| Crystal | Symmetry | Method | Result |
|---|---|---|---|
| Na3InCr2Se6 | C2/m | DFT-r2SCAN | local magnetic moment on In 0.03 μ_B; local magnetic moment on Cr 2.98 μ_B |
| ScZrSb | No. 139 | DFT-r2SCAN | interband contribution to ε2 at 3 eV 13; interband contribution to ε2 at 5 eV 9.4 |
| VMnSb | No. 216 | DFT-r2SCAN | calculated E_gap with SO coupling 0.00 eV |
| V3O2Te4 | C2/m | r²SCAN+rVV10 | mean V Bader volume 10.5 Å3; mean O Bader volume 15.2 Å3; mean Te Bader volume 37.3 Å3 |
| TiIrAuZn | No. 99 | DFT-r2SCAN | principal EFG component Vzz at the Ti site 0.94 ×10²¹ V/m²; (Vxx − Vyy)/Vzz at the Ti site 0.00; magnitude of the Ti quadrupole coupling constant 5.60 MHz; frequency of the uppermost Ti NQR line 1.20 MHz; principal EFG component Vzz at the Zn site 0.48 ×10²¹ V/m²; (Vxx − Vyy)/Vzz at the Zn site 0.00 |
| Tl6O2Se | No. 157 | DFT-HSE06 | calculated direct band gap 1.34 eV; calculated E_gap with SO coupling 0.79 eV; calculated minimum direct band gap with spin-orbit coupling 1.25 eV |
| Cs2HgPb | No. 63 | DFT-r2SCAN | n(Cs 5p) per atom summed over filled states 6.0; DOS-weighted average of E − E_VBM over occupied Cs 5p states -10.41 eV; n(Hg 5d) per atom summed over filled states 9.9; DOS-weighted average of E − E_VBM over occupied Hg 5d states -7.25 eV; n(Pb 6s) per atom summed over filled states 1.8; DOS-weighted average of E − E_VBM over occupied Pb 6s states -7.99 eV |
| Zr2Co3Ni | No. 166 | DFT-r2SCAN | shear modulus G 66.0 GPa; Young's modulus 174 GPa; Poisson's coefficient ν 0.32; crystallographic density Dx 8.26 g/cm³; hydrostatic bulk modulus 156 GPa; universal anisotropic index 0.31 |
| orthorhombic SrUO4 | - | DFT-r2SCAN | n(U 6d) per atom summed over filled states 1.7; DOS-weighted average of E − E_VBM over occupied U 6d states -3.18 eV; n(U 5f) per atom summed over filled states 2.5; DOS-weighted average of E − E_VBM over occupied U 5f states -1.77 eV; n(O 2p) per atom summed over filled states 4.6; DOS-weighted average of E − E_VBM over occupied O 2p states -2.08 eV |
| TiMnFeSi | No. 216 | DFT-r2SCAN | atomic volume 11.5 Å^3/atom |
| ScNi5 | No. 65 | DFT-r2SCAN | local magnetic moment on Sc -0.12 μ_B |
| ScNbCo2Sb2 | No. 31 | DFT-r2SCAN | C11 253 GPa; C12 101 GPa; C13 73.9 GPa; C22 248 GPa; C23 74.3 GPa; C33 280 GPa |